{"formula": "chalcopyrite copper gallium sulfide", "sg": "I-42d", "case": "(110) face, thickness t = 3.8 Å", "xc": "PET-MAD-S 1.6+D3(BJ) (machine-learned potential)", "surface energy γ [J m-2]": 0.61}
{"formula": "indium monoselenide", "sg": "Pnnm", "xc": "HSE06@PBE", "computed smallest valence-to-conduction band gap at the same k-point [eV]": 1.658, "expt.": "InSe (layered): smallest direct gap 1.42 eV (optical)"}
{"formula": "ScNbSe₂Te₂", "case": "Sn_Sc center in a sheet, 16.7% Sn-doped", "xc": "DFT (PBE)", "WF [eV]": 5.09}
{"formula": "Zr₄C₃N", "sg": "R-3m", "case": "(11-20) face, thickness t = 5.0 Å", "xc": "PET-OMAD-S (machine-learned potential)", "surface energy γ [J m-2]": 3.53}
{"formula": "Ga₂Al₂N₃P", "sg": "P3m1", "case": "S_P center, substituted fraction x = 1/4", "xc": "DFT (PBEsol)", "energy of substitution [eV]": -0.34}
{"formula": "MoFe₂B₄", "sg": "Immm", "case": "(001) face, thickness t = 12.5 Å", "xc": "DFT (PBEsol)", "WF [eV]": 4.69}
{"formula": "ilmenite-type zinc metagermanate", "xc": "vdW-DF", "computed smallest valence-to-conduction band gap at the same k-point [eV]": 2.826}
{"formula": "wurtzite cadmium sulfide", "case": "(10-10) face, thickness t = 14.3 Å", "xc": "PBE+D3(BJ)", "surface energy γ [J m-2]": 0.54}